Computed values

Q: What does r2SCAN meta-GGA give for YScGe$_{2}$O$_{7}$ in C2 (-2.4% equibiaxial strain in (001), other strain components zero) (remark: without LO-TO splitting)?
A: The highest zone-center phonon frequency is 947 cm⁻¹.

Task: estimate the DFT (PBEsol) result for ZrTi$_{3}$Sb$_{2}$P$_{2}$ in P3m1 (remark: without LO-TO splitting).
Answer: highest zone-center phonon frequency 409 cm⁻¹

Q: What does r2SCAN meta-GGA give for InGa$_{2}$Al$_{3}$Sb$_{6}$ in P3m1 (+1% equibiaxial strain in (11$\bar{2}$0)) (remark: without LO-TO splitting)?
A: The highest zone-center phonon frequency is 322 cm⁻¹.

Q: What does DFT (PBEsol) give for Y2O2Se in P-3m1 (remark: without LO-TO splitting)?
A: The highest zone-center phonon frequency is 455 cm⁻¹.